TeS7Br2 (Pnma)
functional: r²SCAN+rVV10 shifted to the HSE06 gap
refractive index at 589 nm (along a): 2.45
refractive index at 589 nm (along b): 2.61
refractive index at 589 nm (along c): 2.88

C2H7O2N3 (P-1)
functional: r²SCAN+rVV10
electrons per atom (filled shells, N 2p): 3.1
band centre from the valence band top (filled shells, N 2p): -5.86 eV